1. interstitial H in amorphous In-Zn-O with an In/Zn atomic ratio of 1/1, N = 162 atoms, sample 5: HISS + transition-state theory with r2SCAN prefactors (remark: a learned potential made the glass; the activation energy is too high, to judge by measurements) base-10 logarithm of the defect diffusivity in cm²/s at 100 °C in the +1 charge state -18.4, base-10 logarithm of the defect diffusivity in cm²/s at 200 °C in the +1 charge state -14.7, base-10 logarithm of the defect diffusivity in cm²/s at 300 °C in the +1 charge state -12.3, base-10 logarithm of the defect diffusivity in cm²/s at 400 °C in the +1 charge state -10.6
2. bare tetragonal SrTiO3(001), TiO2-ended, etch step *Ti + *OH + HBr(g) → *Ti-Br + H2O(g) (HBr turning OH into H2O, with its Br going to Ti; once the site has reacted with 1 HBr), 1.21 nm² cell: RPBE//r2SCAN+rVV10 (remark: not checked against measurements; a barrierless path may exist; the reference surface relaxed to a lower form) activation energy from the adsorbed state 0.07 eV, ΔE$_{TS}$ (relative to the separated reactants) 0.06 eV, reverse barrier height referenced to the adsorbed products 0.74 eV, E$_a$,overall (largest rise from any state to a later one, incl. desorption) 0.49 eV
3. oxidative attack of aqueous H$_2$SO$_5$ on the Si–C bond of the SiF$_3$-CH$_3$ cluster used to model a low-κ organosilicate, 1 mol dm⁻³ preassociated etchant, 3 further water molecules treated explicitly, oxidation in more than one elementary step: ωB97M-V/SMD//B3LYP-D4 (remark: this method missed its lab check; B3LYP-D4 and ωB97M-V disagree, so the saddle may be misplaced; probably too high, as this functional overestimates saddles with a long O-O bond) ΔG‡(25 °C, largest rise from reactants or any earlier minimum) 158.6 kJ mol⁻¹, decadic logarithm of the Eyring–Polanyi rate per bond in s⁻¹ at 25 °C with the pre-formed etchant complex at 1 mol dm⁻³ -15.0
4. BF3 adsorbed on fluorinated monoclinic HfO2(-111), with 18.3 F per nm², coverage 0.76 per nm², intact: ωB97M-V//r2SCAN+rVV10 (remark: not checked against measurements; the surface is metastable, as it has a lower form; a bond of the surface opens) adsorption energy (negative if bound) -0.63 eV
5. tetragonal TaAs in I4$_1$md, free-standing (001) nanofilm (thickness 0.59 nm), asymmetric slab of 4 atomic layers, Ta-terminated top surface, T = 300 K, transport along the lower-conductivity in-plane <100> direction: RPBE on rescaled r2SCAN geometries (remark: not checked against measurements) conductance per unit width in the ballistic limit 3.34 G₀/nm, area-specific ballistic conductance G$_{bal}$/A 0.438 ×10¹⁵ S/m², ratio of ballistic conductance per cross-sectional area to that of the bulk 10.8, σ/σ$_{bulk}$ (same constant τ) 6.44, majority-spin ballistic conductance fraction G$_{maj}$/(G$_{maj}$ + G$_{min}$) 61 %
6. the reaction Al(C2H5)3* → Al(C2H5)2* + C2H5* on Al/Ni-terminated NiAl(110) precovered with 6.4 Cl per nm², 0.94 nm² cell: harmonic transition-state theory on RPBE//rev-vdW-DF2 (remark: the layer rearranges into a higher form than its reference, and a lower one may exist; it may split as it lands; the search may have missed a lower arrangement of the layer; may be too fast, as any rise to the separated fragments isn't counted; the reactant is unbound in this method, so this means little) log10 of the forward rate constant in s⁻¹ at 200 °C 2.1, log10 of the forward rate constant in s⁻¹ at 300 °C 3.8, log10 of the forward rate constant in s⁻¹ at 400 °C 4.9
7. cubic ZrN in Fm$\bar{3}$m, vacancy-mediated silicon diffusion, N-site substitutional–vacancy pair, vacancy also on the N site: HSE06 on r2SCAN geometries (remark: not checked against measurements; a hybrid on so coarse a k-mesh is unreliable in a metal; activation energies built on it missed their lab check) activation energy for migration in three dimensions 3.38 eV, maximum saddle-point energy of the dopant-moving jumps, with the lowest dopant–vacancy pair as zero 3.38 eV
8. [CeCl2(OH)(H2O)5] species in an aqueous medium, dodecahedral, doublet: ωB97M-V/SMD//B3LYP-D4 with 12 explicit outer waters net intrinsic atomic orbital charge of the outer-sphere water molecules -0.06 e
9. bare Co(0001), ordered monolayer of the phosphonic acid C4H11O3P (R-PO(OH)2 → RPO3* + H2, R = butyl), 3.81 molecules per nm², 1 per cell: r2SCAN+rVV10 on rev-vdW-DF2 geometries (remark: this kind of calculation missed its lab check; such changes were mostly too negative) work-function modification Δϕ due to the coating -0.82 eV
10. N on O's site in amorphous In-Ga-Zn oxide (In:Ga:Zn = 2:1:3): HISS (remark: a learned potential made the glass; not checked against measurements, and a related check on crystals missed; a single hole may be bound too weakly) σ of ε(+1/0) over sites 0.34 eV, σ of ε(0/-1) over sites 0.50 eV, site-to-site spread (1σ) in the (+1/0) defect level position above E$_v$ 0.33 eV, site-to-site spread (1σ) in the (0/-1) defect level position above E$_v$ 0.48 eV
11. gaseous CH2Br, name: bromomethyl radical: binary-encounter-Bethe (BEB) theory on Hartree-Fock orbitals with an ωB97M-V threshold (remark: not checked against measurements) peak electron-impact TICS 6.73 Å², electron energy at the ionization cross section maximum 66 eV
12. substitutional F at the Ni site 3.8 Å below the Si-terminated NiSi$_2$(111) surface, F moves off-site on relaxation: rev-vdW-DF2 vertical offset of F above the highest atoms of the clean substrate -2.73 Å, F displacement from the ideal lattice site 1.24 Å, nearest-neighbor F–Si distance 1.79 Å, Bader net atomic charge Q(F) -0.97 e, maximum host-atom displacement Δr$_{max}$ 0.52 Å
13. α-quartz SiO2(0001) with 9.7 geminal silanols per nm², etch step (*O)2Si(OH)2 + HF(g) + HF(g) → (*O)SiF(OH)2 + *OH + HF(g) (HF breaking the Si-O back bond, with a second HF as the proton's relay), 1.44 nm² cell: ωB97M-V//r2SCAN+rVV10 (remark: r2SCAN+rVV10 missed its lab check on barriers; a higher saddle may lie on the way; a lower path may exist; the saddle covers only a later part of the step; the saddle covers only part of the step) reverse barrier height referenced to the adsorbed products 0.69 eV
14. gaseous MnMe(CO)3, name: tricarbonyl(methyl)manganese: PBE0-D3(BJ)//ωB97X-D3(BJ) (remark: not checked against measurements; a ground state's spin is unsure) vertical IP 8.39 eV, adiabatic IE 6.78 eV
15. SiCl$_3$F(ads) → SiCl$_3$(ads) + F(ads) on Si-terminated Mo$_5$Si$_3$(110): harmonic transition-state theory on rev-vdW-DF2 (remark: this method missed its lab check on barriers) log10 of the forward rate constant in s⁻¹ at 200 °C 3.2, log10 of the forward rate constant in s⁻¹ at 300 °C 4.8, log10 of the forward rate constant in s⁻¹ at 400 °C 5.8, log10 of the site-normalized backward rate constant in s⁻¹ at unit coverages, 300 °C -0.9, log10 of the reaction probability per incident gas molecule at 300 °C -8.4
16. rock salt GaN with Lu on 8.33% of the cation sites, stress-free, one quasi-random Ga44Lu4N48 cell: r2SCAN+rVV10 average AIM (Bader) charge of Ga 1.74 e, average AIM (Bader) charge of Lu 2.00 e, average AIM (Bader) charge of N -1.76 e